We ran r²SCAN on Au2ZrGeNbAsO10 (P21) (no spin) and found that its formation energy is -1.84 eV atom⁻¹.
When PdV₄ (I4/m, no. 87) is calculated with r²SCAN+rVV10, the formation energy is -0.13 eV atom⁻¹.
We ran r²SCAN on Au4O5Te (I-4m2) and found that its crystallographic density Dx is 10.43 g cm⁻³, its decomposition energy (negative if stable) is 142 meV/atom, its atomisation energy per atom is 3.30 eV atom⁻¹ and its electronic DOS g(EF) is 0.15 per eV per atom.
We ran HSE06 on Ca2Sb2O7 (P3121) and found that its calculated Eg^dir is 3.56 eV.
We ran r²SCAN on Fe₃Li₄Na₉O₂₇Ti₅Zr₃ (P1, no. 1) and found that its maximum magnetic moment on an individual atom is 3.54 Bohr magnetons, its magnetic polarization J is 0.00 T and its min(E_non-FM) − EFM is -407 meV per magnetic atom.
We ran r²SCAN+U on FMnO₄S (P1̄, no. 2) and found that its cell volume per atom is 12.2 Å3/atom.
We ran r²SCAN+DMFT at 600 K with J = 0.6 eV and a fixed double counting, paramagnetic on CrRu₂V (Fm3̄m, no. 225) (j: 0.6, double counting: fixed, bands: r2scan, kelvin: 600) and found that its DMFT-calculated electronic gap of the paramagnet is 0.0 eV, its largest persistent on-site moment along one axis in the paramagnetic DMFT solution is 1.62 Bohr magnetons and its largest DMFT instantaneous local moment m_inst along the spin quantisation axis is 2.48 Bohr magnetons.
When Ba₂CoN (I4/mcm, no. 140) is calculated with r²SCAN, the modulus of elasticity in shear is 20 GPa and the Young's modulus is 53 GPa.
We ran r²SCAN+rVV10 on the (100) surface of BaHgSnTe4 (I222) and found that its specific surface energy is 0.34 J/m².
When Nb₂SiSn₂Zr₃ (Cmcm, no. 63) is calculated with r²SCAN, the crystallographic density Dx is 7.40 g cm⁻³, the atomisation energy per atom is 5.56 eV atom⁻¹ and the electronic DOS g(EF) is 0.741 per eV per atom.
When GeO₇V₂ (P4̄2₁m, no. 113) is calculated with r²SCAN+rVV10, the crystallographic density Dx is 3.39 g cm⁻³, the decomposition energy (negative if stable) is 67 meV/atom and the atomisation energy per atom is 5.64 eV atom⁻¹.
When Cs₂I₅KLi₂ (Pnma, no. 62) is calculated with r²SCAN, the crystallographic density Dx is 3.71 g cm⁻³ and the atomisation energy per atom is 2.75 eV atom⁻¹.
We ran r²SCAN+rVV10 on Te2S3 (Cm) and found that its net magnetization is 0.00 μB per atom.
We ran r²SCAN on B₄Si₃ (P2/m, no. 10) and found that its crystallographic density Dx is 2.32 g cm⁻³, its decomposition energy (negative if stable) is 95 meV/atom and its atomisation energy per atom is 5.48 eV atom⁻¹.
When V4O5F7 (P1) is calculated with r²SCAN+U (remark: the magnetic order is undecided), the maximum magnetic moment on an individual atom is 0.78 Bohr magnetons, the magnetic polarization J is 0.18 T and the min(E_non-FM) − EFM is 0.0 meV per magnetic atom.
We ran r²SCAN on Cu₂Ni (Immm, no. 71) and found that its cell volume per atom is 11.0 Å3/atom.
We ran r²SCAN+rVV10 on NiP₂Se₇ (P1̄, no. 2) and found that its formation energy is -0.11 eV atom⁻¹.
We ran r²SCAN, with a core hole on S₄Sc₂Zn thiospinel (element: Zn) and found that its site-averaged zinc 2p3/2 XPS binding energy calculated with a core hole is 1021.07 eV and its ΔEB of Zn 2p3/2 (max − min over sites) is 0.00 eV.
We ran r²SCAN on InZrTaN4 (P41) and found that its net magnetization is 0.00 μB per atom.
We ran PBEsol on AlCo₂Zn (Fm3̄m, no. 225) and found that its bulk elastic modulus is 192 GPa.
When CrGdNiSi₄Sm (Pmmn, no. 59) is calculated with r²SCAN (remark: 4f moments left out), the net magnetization is 0.00 μB per atom.
When Ag2TaNbTe5 (P-1) is calculated with r²SCAN+rVV10, the formation energy is -0.31 eV atom⁻¹.
We ran r²SCAN+rVV10 on La₄NiSb₅ (Cmcm, no. 63) and found that its cell volume per atom is 31.5 Å3/atom.
We ran r²SCAN on Mn2Au3Si (P4/nmm) and found that its formation energy is -0.19 eV atom⁻¹.